Calculated properties

monoclinic Hf4Ir3Au (space group Pm, monoclinic) | SevenNet-l3i5 (machine-learned potential) | energy of formation -0.8 eV/atom
triclinic C18H14O2S2 (space group P-1, triclinic) | rVV10 | energy of formation -0.1 eV/atom
trigonal Cu2Si3 (space group P-3m1, trigonal) | PET-OMAD-S (machine-learned potential) | energy of formation 0.2 eV/atom
tetragonal Ta4Re3 (space group I4/mmm, tetragonal) | MS-B86bl (remark: doubtful: it includes the strain energy of another functional's geometry) | energy of formation -0.4 eV/atom
tetragonal NaIn3As2S2 (space group P-4m2, tetragonal) | PET-MAD-S 1.6 (machine-learned potential) | energy of formation -0.7 eV/atom
monoclinic ScAgSe2 (space group C2/m, monoclinic) | SevenNet-l3i5+D3(BJ) (machine-learned potential) | energy of formation -1.1 eV/atom
Ru2CoAgAl6 (space group Amm2) | DFT-r2SCAN | energy of formation -0.5 eV/atom
orthorhombic TaCo (space group Pnma, orthorhombic) | PET-OMat-S (machine-learned potential) | energy of formation -0.3 eV/atom